Calculated properties

A-type Ho₂O₃; DFT (r2SCAN) (remark: not the ground state; doubtful: the cell isn't fully relaxed); maximum site-projected spin moment 3.912 μ_B